DFT results

FeGaIr₂ [Fm3̄m, #225]
functional: DFT (PBE)
maximum on-site magnetic moment: 3.15 μB
saturation magnetisation μ_0M_s: 0.90 T
absolute DOS spin polarization at E_F: 79 %
energy by which FM order is favored over the best competing order: 17 meV per magnetic atom

TlICl4 [C2/c]
functional: r2SCAN meta-GGA
formation enthalpy: -0.64 eV/atom

BrCl₃MgMn [Cc, #9]
functional: r2SCAN+U+rVV10
theoretical density: 3.22 g cm⁻³
energy above the convex hull of competing phases: 40 meV atom⁻¹

MgCu2-type SrAl2 [Fd-3m]
functional: DFT (PBE)
net spin moment: 0.00 Bohr magnetons per atom